{"compound": "Ga at the Σ3 (112)[1-10] symmetric tilt grain boundary in fcc Al", "system": "substituting for Al 0.5 Å from the boundary plane, one solute atom per 0.78 nm²", "method": "r2SCAN meta-GGA", "remark": "this method missed its lab check", "segregation energy relative to a substitutional site in bulk Al (negative = favorable segregation) [eV]": -0.18}